r²SCAN+rVV10 with HSE06 band edges predicts that Mo(110) on PbWO₄(001) (scheelite structure) has an n-type SBH of 1.13 eV.